* an adlayer of atomic O on Si-terminated tetragonal WSi2(112), 1.24 nm² cell: rev-vdW-DF2 (remark: the surface itself rearranges; at best metastable in rev-vdW-DF2; may be far too high, as forms that rebuild the surface were set aside) eΦ at an adsorbate coverage of 19.3 per nm² 4.78 eV, average Bader charge per adsorbate at a coverage of 19.3 nm⁻² -1.55 e
* Ru(0001) slab, initially bare, with Br surface coverage of 7.9 atoms per square nanometre, simulation cell with a 0.76 nm² cross-section parallel to the surface: rev-vdW-DF2//r2SCAN+rVV10 (remark: r2SCAN+rVV10 missed its lab check on level shifts) surface work function 5.11 eV, work function change upon surface modification -0.13 eV
* Mo(110) slab, initially bare, with Br surface coverage of 3.6 atoms per square nanometre, simulation cell with a 0.84 nm² cross-section parallel to the surface: rev-vdW-DF2//r2SCAN+rVV10 (remark: r2SCAN+rVV10 missed its lab check on level shifts) surface work function 4.46 eV, work function change upon surface modification -0.32 eV
* an adlayer of BH on Pt(111), 1.29 nm² cell: rev-vdW-DF2 eΦ at an adsorbate coverage of 7.0 per nm² 5.61 eV, average Bader charge per adsorbate at a coverage of 7.0 nm⁻² 0.50 e, eΦ at an adsorbate coverage of 9.3 per nm² 5.51 eV, average Bader charge per adsorbate at a coverage of 9.3 nm⁻² 0.49 e, eΦ at an adsorbate coverage of 11.7 per nm² 5.38 eV, average Bader charge per adsorbate at a coverage of 11.7 nm⁻² 0.47 e
* pseudomorphic tantalum on magnesium (0001), 3 ML coverage: r2SCAN+rVV10 workfunction 4.44 eV, shortest interfacial bond length to substrate Mg 3.05 Å, layer-resolved Hirshfeld spin moment per atom of the top layer, absolute value 0.76 μB, d-band center (εd) of the topmost layer relative to EF 1.19 eV
* pseudomorphic rhodium on copper (100), 2 ML coverage: r2SCAN+rVV10 workfunction 5.42 eV, shortest interfacial bond length to substrate Cu 2.64 Å, net Bader charge per atom of the first layer -0.06 e, layer-resolved Hirshfeld spin moment per atom of the top layer, absolute value 0.00 μB, d-band center (εd) of the topmost layer relative to EF -2.06 eV
* Al(110) slab, initially bare, with N surface coverage of 13.3 atoms per square nanometre, simulation cell with a 0.90 nm² cross-section parallel to the surface: r2SCAN+rVV10 (remark: a rebuilt layer, which a real surface needn't reach; this method missed its lab check on level shifts) surface work function 3.25 eV, work function change upon surface modification -0.93 eV
* adlayer of acac on Ni/Si-terminated NiSi(010) (axes b < a < c), 1.73 nm² cell, acac: acetylacetonate: rev-vdW-DF2 eΦ at an adsorbate coverage of 0.6 per nm² 4.67 eV, average Bader charge per adsorbate at a coverage of 0.6 nm⁻² -2.18 e, eΦ at an adsorbate coverage of 1.2 per nm² 4.38 eV, average Bader charge per adsorbate at a coverage of 1.2 nm⁻² -2.20 e, eΦ at an adsorbate coverage of 1.7 per nm² 4.15 eV, average Bader charge per adsorbate at a coverage of 1.7 nm⁻² -2.18 e